First-principles data

[transition-state theory on ωB97M-V//r²SCAN+rVV10] a-HfO2 with a surface OH coverage of 6.7 per nm², tris(cyclopentadienyl)lanthanum adsorbed on a full inhibitor layer of (dimethylamino)trimethylsilane (bound by SiMe3(NMe2) + H* → SiC3H9* + C2H7N; 2.5 per nm²), lateral cell area 1.19 nm², under 10 Pa of gas (remark: not checked against measurements; one patch of a glass that a learned potential made; with estimated vibrations): log10(θ) at adsorption-desorption equilibrium for the intact molecule, 250 °C, reactions ignored = -2.0
[r²SCAN+rVV10] bare W(110) surface, H2 adsorbed on a full inhibitor layer of aniline (bound by aniline → C6H6N* + ½ H2; 2.7 per nm²), 1.48 nm² surface unit cell (remark: this method missed its lab check on layers' densities and losses): molecular E_ads, negative for exothermic adsorption = -0.07 eV
[transition-state theory on optB88-vdW//r²SCAN+rVV10] amorphous MoO3 with 4.1 OH/nm² (model of the native oxide on Mo), MoO2Cl2 adsorbed on a full inhibitor layer of pyridine (bound by pyridine → C5H4N* + H*; 2.0 per nm²), less one molecule per cell,, 1.46 nm² surface unit cell (remark: not checked against measurements; a better pose may have been missed; its electronic state is in doubt; one patch of a glass that a learned potential made; with estimated vibrations): activation energy of non-dissociative desorption at 400 °C (Arrhenius) = 1.15 eV, common logarithm of k_des in s⁻¹ for the molecularly adsorbed species leaving intact at 250 °C = 7.0, common logarithm of k_des in s⁻¹ for the molecularly adsorbed species leaving intact at 400 °C = 9.5, common logarithm of k_des in s⁻¹ for the molecularly adsorbed species leaving intact at 550 °C = 11.0
[transition-state theory on rev-vdW-DF2//r²SCAN+rVV10] bare cubic TaN(100), distorted, reaction MoO2Br2 → MoO2Br* + Br*, 1.54 nm² cell, gas at 10 Pa (remark: this method missed its lab check on sticking probabilities; a structure isn't fully relaxed; its electronic state is in doubt; other bonds change too; the ideal slab's distortion is peculiar to this cell): Arrhenius activation energy of the reaction from the adsorbed state at 250 °C = 0.48 eV, log10(k/s⁻¹) from the adsorbed state at 250 °C = 8.2, lg(k_rev/s⁻¹), T = 250 °C = 11.0, lg(r_f / s⁻¹) per site, reverse reaction excluded, T = 250 °C = 4.1
[transition-state theory on rev-vdW-DF2//r²SCAN+rVV10] bare Cu(110) surface, reaction Ru(EtCp)2 → C14H17Ru* + H* (by C-H scission; Ru(EtCp)2 = bis(ethylcyclopentadienyl)ruthenium) at a full inhibitor layer of (dimethylamino)trimethylsilane (bound by SiMe3(NMe2) → SiC5H14N* + ½ H2; 1.9 per nm²), less one molecule per cell,, lateral cell area 1.08 nm², under 10 Pa of gas (remark: not checked against measurements; with estimated vibrations): Arrhenius activation energy of the reaction from the adsorbed state at 250 °C = 1.22 eV, log10(k/s⁻¹) from the adsorbed state at 250 °C = 1.3, lg(k_rev/s⁻¹), T = 250 °C = 3.5, decadic logarithm of the reaction probability per incident molecule at 250 °C = -5.2
[optB88-vdW//r²SCAN+rVV10] bare Ru(0001), reaction Ru(EtCp)2 → C14H17Ru* + H* (by C-H scission; Ru(EtCp)2 = bis(ethylcyclopentadienyl)ruthenium) at a full inhibitor layer of (dimethylamino)dimethyl(octyl)silane (bound by SiMe2(nOct)(NMe2) → SiC12H28N* + ½ H2; 1.9 per nm²), less one molecule per cell,, 1.57 nm² cell (remark: not checked against measurements; the reference layer relaxed to a lower form): transition-state energy referenced to the reactants at infinite separation = -0.09 eV, reaction barrier from the adsorbed state = 1.19 eV, transition-state destabilization by the inhibitor (positive if raised), inhibited minus uninhibited surface at their respective best sites = 1.58 eV, reaction energy from the separated reactants to the adsorbed products = -0.89 eV
[r²SCAN+rVV10] Mo(110), with half a layer of O in threefold hollows (2×1), reaction Ru(EtCp)2 → C14H17Ru* + H* (by C-H scission, on the surface's metal atoms; Ru(EtCp)2 = bis(ethylcyclopentadienyl)ruthenium) at a full inhibitor layer of aniline (bound by aniline → C6H6N* + ½ H2; 3.9 per nm²), 1.82 nm² cell (remark: not checked against measurements): transition-state energy referenced to the reactants at infinite separation = 2.46 eV, reaction barrier from the adsorbed state = 3.16 eV, transition-state destabilization by the inhibitor (positive if raised), inhibited minus uninhibited surface at their respective best sites = 2.89 eV, reaction energy from the separated reactants to the adsorbed products = 1.93 eV
[transition-state theory on r²SCAN+rVV10] dimerized Si(100)-(2×1) surface saturated with one Cl atom per dimer atom, reaction Cl* + Si3H8 → SiH3* + SiH2(SiH3)Cl, lateral cell area 1.18 nm², under 10 Pa of gas (remark: this method missed its lab check on sticking probabilities; a higher saddle may lie on the way; a lower path may exist; other bonds change too; the saddle covers only part of the step): lg(r_net / s⁻¹) per site, competing pathways excluded, T = 150 °C = -18.5, lg(r_net / s⁻¹) per site, competing pathways excluded, T = 250 °C = -15.3, lg(r_net / s⁻¹) per site, competing pathways excluded, T = 350 °C = -13.1, lg(r_net / s⁻¹) per site, competing pathways excluded, T = 450 °C = -11.5